Computed values

Within LDA, a neutral zirconium-on-titanium antisite in Zr2TiS6 (P-3m1) (calculated in a cell of 36 atoms) is found to have a calculated largest energy gap near the Fermi level of 0.294 eV and a calculated energy gap between occupied and unoccupied states of 0.294 eV.

Mg3LuSc2N3O3 (C2/m) was studied in r²SCAN, where its hole eff. mass (directional harmonic avg.) equals 0.319 mₑ, its shear modulus (VRH average) equals 141.3 GPa, its Young's modulus (Voigt–Reuss–Hill average) equals 336.5 GPa, its mixing enthalpy with respect to P4/mmm MgScNO and P4/mmm MgLuNO equals 7.764 meV per atom, its Poisson's ratio (Voigt–Reuss–Hill average) equals 0.191 and its longitudinal wave velocity of the polycrystalline aggregate equals 8.289 km s⁻¹.